First-principles data

Compound & Symmetry & System & Method & Result \\
\hline
W2ReC3 & R32 & (10-10) surface & r²SCAN & surface energy 3.80 J/m² \\
Be$_3$Ca$_3$Te$_2$O$_{12}$ & Ia-3d, No. 230 & - & r²SCAN & volume 10.6 Å³ per atom \\